DFT results

[RPBE] omega-tungsten diboride(10-12): adsorption energy of CO by RPBE = -2.038 eV
[RPBE] Ta5Mo3 in P4/mmm: adsorption energy of CO by RPBE = -1.902 eV
[RPBE] AlCuZr₄(103) in P4/mmm: adsorption energy of CO by RPBE = -2.92 eV
[RPBE] SrNiAl2 in Cmcm, (010) surface: adsorption energy of CO by RPBE = -1.26 eV
[RPBE] HfCu₃Te₄(100) in P-43m (remark: relaxed again to a volume 9% larger than its try's): adsorption energy of CO by RPBE = -1.04 eV
[RPBE] BaIrGa3 in Imma (remark: −1.19 eV on another face): adsorption energy of CO by RPBE = -0.95 eV
[RPBE] Ir₂NiU(111) in P4/mmm: adsorption energy of CO by RPBE = -1.553 eV
[RPBE] InSb₂Se₄(0001) in R-3m: adsorption energy of CO by RPBE = -0.01 eV